Computed values

Crystal & Space group & System & Functional & Result & measured \\
\hline
Ni3 Pt4 Sn1 & No. 139 & - & r2SCAN & density 15.76 g/cm³; energy above competing phases 27 meV/atom; cohesive energy 5.22 eV/atom; states at Fermi level 0.79 per eV per atom & - \\
Au2 S1 Sn1 Te3 Zn1 & No. 9 & - & r²SCAN+rVV10 & density 7.17 g/cm³; energy above competing phases 166 meV/atom; cohesive energy 3.11 eV/atom & - \\
AgPSe & Pnma & - & r²SCAN+rVV10 & density 5.39 g/cm³; energy above competing phases 62 meV/atom; cohesive energy 3.20 eV/atom; states at Fermi level 0.14 per eV per atom & - \\
Hf2NbC3 & C2/c & no spin & r2SCAN & density 11.19 g/cm³; cohesive energy 7.95 eV/atom; states at Fermi level 0.245 per eV per atom & - \\
In1 Se2 Tl1 Y4 & No. 187 & - & r2SCAN & density 6.43 g/cm³; energy above competing phases 53 meV/atom; cohesive energy 4.50 eV/atom; states at Fermi level 0.58 per eV per atom & - \\
monoclinic RbTaO$_3$ & No. 12 & - & r²SCAN+rVV10 & density 6.36 g/cm³; energy above competing phases 11 meV/atom; cohesive energy 6.43 eV/atom & - \\
C1 Sc4 & No. 221 & spin polarization neglected & r2SCAN & density 3.16 g/cm³; cohesive energy 4.92 eV/atom; states at Fermi level 1.61 per eV per atom & - \\
Be1 Cd3 Te4 & No. 215 & - & r²SCAN+rVV10 & density 5.71 g/cm³; energy above competing phases 30 meV/atom; cohesive energy 2.71 eV/atom & - \\
Ag2 Cd1 S4 Si1 & No. 82 & - & r²SCAN+rVV10 & density 4.57 g/cm³; energy above competing phases -4 meV/atom; cohesive energy 3.66 eV/atom & - \\
Cs2Bi2O5 & P1 & - & r2SCAN & density 6.18 g/cm³; energy above competing phases 11 meV/atom; cohesive energy 3.56 eV/atom & - \\
rocksalt VH & - & - & r2SCAN & density 5.72 g/cm³; energy above competing phases 84 meV/atom; cohesive energy 3.70 eV/atom; states at Fermi level 0.78 per eV per atom & VH (phase not stated): density 5.4 g/cm³ \\
Cd1 S2 Y4 & No. 63 & - & PBEsol & density 5.24 g/cm³; energy above competing phases 3 meV/atom; states at Fermi level 0.77 per eV per atom & - \\
Cu2S & P43212 & - & r2SCAN & density 6.05 g/cm³; energy above competing phases 25 meV/atom; cohesive energy 3.78 eV/atom & density 5.93 g/cm³ (tetragonal, quenched high-pressure form, specific gravity); Cu2S (phase not stated): cohesive energy 3.55 eV per atom (heats of formation) \\
Ni1 Pt2 Zn1 & No. 65 & - & r2SCAN & density 15.70 g/cm³; energy above competing phases 6 meV/atom; cohesive energy 4.75 eV/atom; states at Fermi level 0.56 per eV per atom & - \\
Co4 Ir1 & No. 87 & - & r2SCAN & density 12.06 g/cm³; cohesive energy 5.16 eV/atom; states at Fermi level 0.69 per eV per atom & - \\
Ga3 Hf2 & No. 43 & - & r2SCAN & density 10.83 g/cm³; energy above competing phases -18 meV/atom; cohesive energy 4.81 eV/atom; states at Fermi level 0.42 per eV per atom & - \\
Ag2HgGeTe4 & I-4 & - & r2SCAN & density 6.42 g/cm³; energy above competing phases -12 meV/atom; cohesive energy 2.52 eV/atom & - \\
Na2Co12P7 & P-6 & - & r2SCAN & density 6.71 g/cm³; energy above competing phases -12 meV/atom; cohesive energy 4.40 eV/atom; states at Fermi level 0.33 per eV per atom & - \\
Ba15 P48 W1 & No. 1 & - & r²SCAN+rVV10 & density 3.91 g/cm³; energy above competing phases 85 meV/atom; cohesive energy 4.05 eV/atom & - \\
O7 S1 Te2 & No. 31 & - & r²SCAN+rVV10 & density 4.65 g/cm³; energy above competing phases -45 meV/atom; cohesive energy 4.07 eV/atom & density 4.61 g/cm³ (calculated from X-ray cell) \\
Nd2 Pd1 Ru3 & No. 166 & - & r2SCAN & density 10.33 g/cm³; energy above competing phases 34 meV/atom; states at Fermi level 0.49 per eV per atom & - \\
Sr2Ag3In & Cm & - & PBEsol & density 6.66 g/cm³; energy above competing phases 23 meV/atom; states at Fermi level 0.63 per eV per atom & - \\
B2 Ru2 Th1 & No. 70 & - & PBEsol & density 10.41 g/cm³; energy above competing phases -1 meV/atom; states at Fermi level 0.30 per eV per atom & - \\
Bi1 La3 S6 & No. 11 & - & r2SCAN & density 5.46 g/cm³; energy above competing phases 14 meV/atom; cohesive energy 5.16 eV/atom & - \\
Hf1 N4 Ti2 & No. 63 & - & r2SCAN & density 7.62 g/cm³; energy above competing phases 27 meV/atom; cohesive energy 6.72 eV/atom; states at Fermi level 0.06 per eV per atom & - \\
O32 Sn1 Sr16 V7 & No. 12 & - & HSEsol & density 5.45 g/cm³; energy above competing phases 7 meV/atom & - \\
rocksalt TmN & - & - & r2SCAN & density 11.11 g/cm³ & density 10.84 g/cm³ (NaCl type) \\
Mo4N3 & Imm2 & - & r2SCAN & density 9.23 g/cm³; energy above competing phases 217 meV/atom; cohesive energy 5.52 eV/atom; states at Fermi level 0.66 per eV per atom & - \\
La1 O64 Sc15 Ta16 & No. 5 & - & r2SCAN & density 6.95 g/cm³; energy above competing phases 11 meV/atom; cohesive energy 7.36 eV/atom & - \\
MgHf4N5 & I4/m & - & r2SCAN & density 11.84 g/cm³; energy above competing phases 17 meV/atom; cohesive energy 6.94 eV/atom; states at Fermi level 0.19 per eV per atom & - \\
AgSb2 & C2/c & - & r2SCAN & density 6.98 g/cm³; energy above competing phases 61 meV/atom; cohesive energy 2.59 eV/atom; states at Fermi level 0.31 per eV per atom & - \\
Co1 Mg30 O32 V1 & No. 123 & - & r²SCAN+U & density 3.75 g/cm³; energy above competing phases 18 meV/atom & - \\